{"compound": "AgTeO₃", "space_group": "P2₁/m", "method": "DD-RSH-CAM with spin-orbit coupling", "calculated energy band gap [eV]": 3.66}
{"compound": "Ca-Pd-Ga compound Ca₂Pd₂Ga", "space_group": "C2/c", "method": "DFT-r2SCAN", "volumetric mass density [g/cm3]": 5.65, "energy above the lowest-energy combination of other phases [meV/atom]": -36, "cohesive energy of the solid [eV/atom]": 3.84, "DOS at E_F [per eV per atom]": 0.23}
{"compound": "Zn₂Hf₄N₃ (zinc hafnium nitride)", "space_group": "P6₃/mmc", "method": "DFT-r2SCAN", "average volume per atom [Å³ per atom]": 13.8}
{"compound": "GaTa₅₂Se₂₇ (gallium tantalum selenide)", "space_group": "I4", "system": "scheme: MBD-FI, parts: layers", "method": "HSE06 without dispersion (on r2SCAN+D4's structures)", "exfoliation energy (HSE06, no vdW correction) [meV/Å²]": 1.7}
{"compound": "Sc8B8N3Br", "space_group": "P3m1", "method": "DFT-r2SCAN", "bulk modulus B_0 [GPa]": 171}
{"compound": "TaAlSrBaO₆", "space_group": "F4̄3m", "system": "neutral oxygen monovacancy (VO)", "method": "DFT-r2SCAN", "ΔM_tot per vacancy [Bohr magnetons]": 0.00}
{"compound": "Al₂CS", "space_group": "Pna2₁", "system": "boron on the carbon site (BC)", "method": "the study of a defect (r2SCAN+rVV10, against HSE06's band edges)", "defect formation energy for a midgap Fermi level, minimized over the allowed atomic chemical potentials [eV]": 1.76}
{"compound": "Cu2SbS", "space_group": "P-3m1", "system": "(01-13) surface, slab: large", "method": "RPBE", "COOH adsorption energy (RPBE) [eV]": -0.27}